With optB88-vdW//rev-vdW-DF2, we obtain for HCOOH* → CHOH* + O* on Ru(0001) with 1.9 chd per nm² (1.59 nm² cell, chd: 1,3-cyclohexadiene) (remark: the same calculation in rev-vdW-DF2 missed its lab check on clean surfaces' barriers; an adsorbed state may be short-lived) an E_a,rev (from separately adsorbed products) of 1.31 eV.
Calculations on an O atom (bonded to 2 Ga and 1 Zn; 3.28 Å from the defect) (the lower in coupling of 2 such) at an O vacancy (charge +2; the missing O was bonded to 2 Ga and 1 Zn; nearest metals Ga at 2.0 Å, Ga at 2.4 Å, Zn at 2.7 Å, Ga at 3.5 Å and Ga at 3.7 Å) in amorphous Ga-Zn oxide (Ga:Zn = 1:1) with DFT (r2SCAN) (remark: such values missed their lab check; a learned potential made the glass) yield a ¹⁷O quadrupole coupling constant (C_Q) of 4.44 MHz and an asymmetry parameter of the nuclear quadrupole interaction of 0.61.
With LC-ωPBE-D3(BJ)/SMD//B3LYP-D4, we obtain for Ga–O bond cleavage in Ga(OH)2(H2O)-OGa(OH)2(H2O) (a cluster model of Ga2O3) by H2SO4 in aqueous solution (+3 explicit H2O, 1 M etchant in already associated form, alternative to the lowest route found, entering ligand binds the metal first) (remark: this method missed its lab check; the metal has fewer neighbors than in many solids, so may react far more easily than its film; the metal may hold too few waters; ωB97M-V's barriers on metals are below measured ones; forms with a further bridge, which can be much lower, were left out) an activation free energy at 25 °C (largest rise from the reactants or any earlier minimum) of 55.0 kJ/mol.
Calculations on a C–Hf defect pair (C_O–Hf_Al) in α-aluminium oxide (No. 167) (charge +1, atom: O with 3 Al at 1.81 to 2.12 Å and 1 Hf at 1.97 Å, 2.0 Å from the defect) with PBEsol ΔSCF on r2SCAN geometries (remark: such values missed their lab check) yield a ΔBE(O 1s) vs. defect-free bulk of 0.27 eV.
Calculations on Si on Hf's site next to interstitial H in HfSiO4 (I41/amd) (charge -1) with DFT (r2SCAN) yield a Bader charge of one Si atom 3.8 Å from the defect center of 3.18 e.
Calculations on one Re atom on a substrate-free 1H-WSe2 single layer with an isolated Se vacancy in the upper atomic plane of Se (adsorbed from above) with r2SCAN+rVV10 yield a net Bader charge of Re of 0.01 e, a Hirshfeld magnetic moment of Re of 2.44 μ_B, a total spin moment M_tot of 3 μ_B and a nearest-neighbor Re–W distance of 2.59 Å.
With r2SCAN+rVV10, we obtain for SiHMe3 adsorbed on amorphous HfO2 with 6.7 F per nm² (coverage 0.84 per nm², intact) (remark: not checked against measurements; one small patch, and a learned potential made the glass; the surface is metastable, as it has a lower form) an E_ad (negative values indicate attraction to the surface) of -0.87 eV.
Calculations on the surface reaction RhCl(CO)2(ads) + O(ads) → RhCl(CO)(ads) + CO2(ads) on Rh(111) bearing 9.9 preadsorbed O per nm² (surface cell area 1.01 nm²) with harmonic transition-state theory on rev-vdW-DF2 (remark: this method missed its lab check on clean surfaces' barriers; the layer rearranges into a higher form than its reference, and a lower one may exist; the search may have missed a lower arrangement of the layer; the barrier may be too low, as DFT didn't follow the whole path; DFT didn't follow the whole path; may be too fast, as any rise to the separated fragments isn't counted) yield a log10(k_f/s⁻¹) at 200 °C, per site at unit coverages of -0.9, a log10(k_f/s⁻¹) at 300 °C, per site at unit coverages of 1.5 and a log10(k_f/s⁻¹) at 400 °C, per site at unit coverages of 3.2.
With ωB97M-V//r2SCAN+rVV10, we obtain for the reaction In* + THF(g) → In(THF)* at a top In atom (originally bonded to 6 F) on (01-12) surface of InF3 (1.17 nm² surface cell) (remark: not checked against measurements) a ΔE_rxn for the ligand-uptake step of -1.04 eV.
With DFT (r2SCAN), we obtain for a freestanding 1.12-nm-thick (101)-oriented thin film of copper dialuminide (CuAl2) (No. 140) (18-atomic-layer slab, Al-terminated on both sides, unrelaxed spacing of 0.34 Å to the subsurface Cu layer, ordered H adlayer (4.3 atoms/nm²) on the top surface, T = 300 K, transport along [1-1-1], projected onto atomic spheres) a layer-resolved ballistic conductance fraction (layer 18 from the top, Al plane) of 3.7 %.
With r2SCAN+rVV10, we obtain for the band of the O-C stretch of CH3 bonded to O (2 modes per cell) at the reacting site after the step O-H* + SiPh(OMe)3 → O-SiPh(OMe)2* + MeOH on α-cristobalite SiO2(101) slab bearing 4.9 single silanols (≡Si-OH) per square nanometer of surface (cell area 1.6 nm²) (remark: such values missed their lab check in r2SCAN+rVV10; the product may have lower forms) an intensity-weighted mean harmonic frequency of 1090 1/cm and a harmonic frequency of the deuterated isotopologue (D replacing H) of 1104 1/cm.
With ωB97M-V/SMD//B3LYP-D4, we obtain for the second transition state in the aqueous cleavage of the Si-F bond of Si(OH)3-F by acid hydrolysis with H3O⁺ (4 further explicit waters, etchant at 1 mol/L, associative path; at this point: Si-F breaks and 3 H transfers) a Si–F(leaving group) Wiberg bond index of 0.20, an intrinsic atomic orbital (IAO) charge on the Si center of 1.92 e and an IAO charge on the leaving F of -0.63 e.
With r2SCAN+rVV10, we obtain for the reaction Zr(C2H5)4* → Zr vacancy + Zr(C2H5)4(g) at a top Zr atom (originally bonded to 6 F) on amorphous ZrF4 model (1.39 nm² surface cell) (remark: not checked against measurements; one site of one small amorphous model) a desorption energy of the volatile etch product of 2.40 eV.
Calculations on Ga on Al's site next to a vacancy of N in wurtzite AlN (P63mc) (net spin 1 μB at charge 0 and 0 μB at charge -1, in a metastable form at charge 0) with HISS (remark: such values missed their lab check) yield a relaxation energy in charge state 0, from the equilibrium geometry of charge state -1 of 0.87 eV, a Huang-Rhys parameter for charge state 0, from the relaxed geometry of charge state -1 of 16, an effective mode energy in charge state 0, one-dimensional 0/-1 configuration coordinate of 46 meV, a relaxation energy in charge state -1, from the equilibrium geometry of charge state 0 of 0.84 eV, a Huang-Rhys parameter for charge state -1, from the relaxed geometry of charge state 0 of 15 and an effective mode energy in charge state -1, one-dimensional 0/-1 configuration coordinate of 48 meV.
Calculations on an In atom (bonded to 6 O at 2.09 to 2.38 Å) in amorphous InZnO_x (In/Zn = 5/1) (defect-free, melt-quenched sample 6) with HSE06 on r2SCAN geometries (remark: such values missed their lab check, which had only other elements; a learned potential made the glass) yield a quadrupole coupling constant C_Q of ¹¹⁵In of 305 MHz.
Calculations on one Nb atom on free-standing monolayer 1H-WSe2 with O in place of one Se of the upper face (at the transition state for passing through) with r2SCAN+rVV10 (remark: the highest hop lies on one face, not in the crossing) yield a z (mid-plane of the sheet = 0) of -2.48 Å, a net Bader charge of Nb of 1.00 e, a Hirshfeld magnetic moment of Nb of 0.82 μ_B, a total spin moment M_tot of 1 μ_B, a nearest-neighbor Nb–Se distance of 2.34 Å and a nearest-neighbor Nb–W distance of 2.59 Å.
Calculations on gaseous TaH2 (name: tantalum dihydride) with G0W0@ωB97X-D3(BJ)//ωB97X-D3(BJ) (remark: not checked against measurements; a ground state's spin is unsure) yield an ionisation energy of occupied level 7, counted from the highest, degenerate levels grouped of 11.9 eV.
Calculations on an O atom (bonded to 1 Ga and 3 Zn; 3.21 Å from the defect) at an O vacancy (charge +2; the missing O was bonded to 1 In, 1 Ga and 2 Zn; nearest metals Ga at 1.9 Å, Zn at 2.3 Å, Zn at 2.3 Å, In at 2.8 Å and Zn at 3.4 Å) in amorphous indium gallium zinc oxide with an atomic ratio of In:Ga:Zn = 1:3:2 with LAK on r2SCAN geometries (remark: such values missed their lab check; a learned potential made the glass) yield a ¹⁷O quadrupole coupling constant (C_Q) of 3.17 MHz.
Calculations on the band of the O-H stretch of OH bonded to Ga (one mode per cell) at the reacting site before the step O-Si(SiCl3)Cl2* + H2O → O-Si(SiCl3)Cl(OH)* + HCl (earlier: Si2Cl6 binds at O-H and loses Cl as HCl; SiCl3 = trichlorosilyl) on amorphous InGaZnO4 with a surface OH density of 6.9 nm⁻² (cell area 1.2 nm²) with rev-vdW-DF2 (remark: such values missed their lab check in r2SCAN+rVV10; one small patch, and a learned potential made the glass) yield a wave number (harmonic) of 3660 1/cm.
Calculations on a Fe substitutional on Si (Fe_Si) in beta-silicon nitride (q = -1, 5 unpaired spins) with PBEsol (partly with r2SCAN force constants) + T-matrix (remark: not checked against measurements; the defect's scattering is probably a little low; a charged defect's resonance can depend on the cell's size; leaves out scattering by the defect's spin or reorientation; this method makes the pure crystal's conductivity far too high) yield a ν_res, lowest resonant scattering frequency of phonons, sharp or broad, from phase shifts of 5.0 THz.
Calculations on the etch step F(g) → F (on the site's own Ge), with the surface's Ge-Si and Ge-F parted, and Si-F formed (the first reaction of F• near the Ge-Si back bond of (*Si)GeF3; once the site has reacted with 2 F2) on Si0.5Ge0.5(100)-(2×1) slab with every dimer atom bonded to a single F (at a site where one Ge atom starts bonded to F at 1.70, F at 1.75, F at 1.75, F at 2.28, Si at 2.37 Å, 1.22 nm² cell) with HSE06-D3(BJ)//r2SCAN+rVV10 (remark: not checked against measurements; one random arrangement of the alloy) yield an E(product) − E(separated reactants) of -3.43 eV.
Calculations on polar orthorhombic (Pca21) HfO2 with La on 12.5% of the cation sites and compensating vacancies on 3.12% of the O sites ((001) film at -2% biaxial strain, one quasi-random Hf28La4O62 cell, lowest unconstrained path found for polarization reversal in 32 formula units) with HSE06 on r2SCAN+rVV10 geometries (remark: the polar phase is strongly distorted) yield a calculated energy gap (at the transition state) of 5.37 eV.
Calculations on the reaction Hf(HN(CH3)2)Cp(NH)* → HfCp(NH)* + HN(CH3)2* on Hf/N-terminated HfN(100) with rev-vdW-DF2 (remark: this method missed its lab check) yield an E_a from the adsorbed reactant of 0.15 eV.
With LAK with a full core hole on r2SCAN geometries, we obtain for an O atom (neighbours Ga at 1.83 Å (which has 4 O), Ga at 1.84 Å (4 O), Ga at 1.95 Å (5 O)) in amorphous InGaO_x (In/Ga = 1/5) (pristine structure from quench run 7, 1 eV line broadening, absolute energy scale set by the measured peak of ZnO) (remark: such values missed their lab check; a learned potential made the glass) an O K-edge absorption threshold (taken at a cross-section of 0.25 Mb) of 532.81 eV, an absorption-weighted mean photon energy ⟨E⟩ at the O K edge from 528 to 548 eV of 539.18 eV, an O K-edge XAS peak position (1st of 3 peaks) of 534.3 eV, a photon energy of O K-edge absorption peak 2 of 3 of 539.7 eV and an energy of the 3rd of 3 peaks in the O K-edge XAS spectrum of 544.6 eV.
Calculations on an O atom (neighbours Zn at 1.94 Å (which has 4 O), Zn at 1.98 Å (4 O), Zn at 2.02 Å (3 O), Zn at 2.07 Å (4 O); 2.95 Å from the defect) at an O vacancy holding one H (charge +1; as H on metal; the missing O was bonded to 1 In and 3 Zn; nearest metals Zn at 2.0 Å, Zn at 2.2 Å, In at 2.6 Å, Zn at 2.7 Å and Zn at 3.2 Å) in amorphous InZnO_x (In/Zn = 1/5) with LAK ΔSCF on r2SCAN geometries (remark: not checked against measurements; a learned potential made the glass; without the cell's charged background, about 0.2 eV higher per unit of positive charge) yield an O 1s core-level binding energy shift relative to the O average in the defect-free film of -0.04 eV.
With hybrid DFT (HSE06), we obtain for S on C's site next to interstitial O in 4H-SiC (P63mc) (4H polytype, charge +1, spin 1/2, on the quasi-cubic site of C, about C1 symmetry, nucleus: Si with 1 O at 1.78 Å and 4 C at 1.90 to 1.95 Å, 1.9 Å from the atom with the most spin) (remark: this charge is never the stable one) a Voronoi atomic spin population ρ of -0.008 electrons, a s-orbital spin population in the atom's PAW sphere of -0.002 electrons and a site-projected net spin of p character (PAW sphere) of -0.005 electrons.
With r2SCAN+rVV10, we obtain for the reaction Ca-O + NH3 → Ca-NH2 + H-O of one molecule with one Ca-O bond in amorphous-phase CaMgSi2O6 (typical Ca–O bond of 2.41 Å, with 7 O around the attacked Ca and 1 Si plus 3 Ca on the leaving O, at angles of 98°, 101° and 161° to the bond, after reaction) (remark: a learned potential made the glass; other bonds change too; the attacked bond doesn't fully break) a net Bader charge of the calcium atom under attack of 1.60 e, a net Bader charge on the departing O of -1.46 e, a Bader effective charge of the N atom originating from the molecule of -1.52 e and a Bader charge on the transferred H atom of 0.62 e.
Calculations on the etch step *Zn + *OH + HF(g) + H2O(g) → *Zn-F + H2O(g) + H2O(g) (HF turning OH into H2O, with H2O as the proton's relay) on hydroxylated wurtzite ZnO(0001), with 5.6 bridging OH per nm² (1.08 nm² cell) with RPBE//r2SCAN+rVV10 (remark: not checked against measurements; a higher saddle may lie on the way; other bonds change too; the polar slab has an unscreened field; the saddle covers only a later part of the step) yield a ΔE‡ relative to the initial state of the path of 0.30 eV and a transition state energy E_TS referenced to the free reactants of -1.45 eV.
With hybrid DFT (HSE06), we obtain for a Hg substitutional (Hg_C) in diamond (carbon) (charge -1, spin 1/2, about C3v symmetry, nucleus: Hg with 4 C at 1.92 to 1.96 Å, part of the defect, 1.96 Å from the atom with the most spin) (remark: the isotropic part lacks core polarization) a ¹⁹⁹Hg principal hyperfine constant A_1 (smallest in magnitude) of -50.8 MHz, a ¹⁹⁹Hg hyperfine tensor eigenvalue of intermediate absolute value of -1098 MHz and a principal ¹⁹⁹Hg hyperfine coupling largest in magnitude of -1098 MHz.
Calculations on Y- and Ta-codoped o-HfO2 (Pca2₁), Y at 6.25% and Ta at 6.25% of the cation sublattice (Hf28Y2Ta2O64 SQS (one configuration), (001) film strained biaxially by -2%, collective polarization reversal, o-t-o path) with DFT-PBEsol (remark: the same calculation in r2SCAN+rVV10 missed its lab check; real films switch at far lower fields) yield an intrinsic switching field from the maximum slope of the energy path, forward of 20.3 MV/cm and an ideal coercive field from the steepest point of the switching energy profile, backward of 24.4 MV/cm.
With rev-vdW-DF2, we obtain for the band of the antisymmetric Mo-N stretch of NH bonded to three Mo (the higher in wavenumber of 2 such; one mode per cell) at the reacting site after the step NH2* → NH* + H* (earlier: NH2 is adsorbed alone) on Mo(110) with no preadsorbed species (cell area 1.1 nm²) (remark: not checked against measurements; the product may have lower forms) an absolute IR intensity A per cell (E-field perpendicular to the surface) of 0.0 km/mol.
Calculations on an Au interstitial defect (Au_i) in rutile germanium oxide (chemical potentials referenced to the elemental phases) with r2SCAN with HSE06 band edges (remark: a lower state may be missing; not checked against measurements) yield a formation energy for E_F in the middle of the band gap of 8.03 eV and a most stable charge state with the Fermi level at midgap of 2 e.